Simulation summary

| Crystal | Symmetry | Functional | Result | measured |
|---|---|---|---|---|
| PdAs | Pnma | r2SCAN | width of hyperbolic range 0.00 eV; mean interband ε2 from 800 to 2500 nm 48 | - |
| NdPd2Si2 | I4/mmm | r2SCAN | width of hyperbolic range 0.00 eV; mean interband ε2 from 800 to 2500 nm 27 | - |
| SrLaAuTe3 | Cmcm | r²SCAN+rVV10 | elastic constant (C44) 1.3 GPa; elastic constant (C55) 21.1 GPa; elastic constant (C66) 24.2 GPa | - |
| NaCl-type mercury telluride | - | HSE06 | calculated band gap 0.00 eV | HgTe (zincblende, F-43m): band gap = 0.0 eV (298 K, zero-gap, direct) |